Calculated properties

At the r2SCAN with HSE06 band edges level, interstitial O (Oᵢ) in ferroelectric orthorhombic HfO₂ (under the most favorable growth conditions for the defect) shows a defect formation energy at mid-gap of 1.17 eV.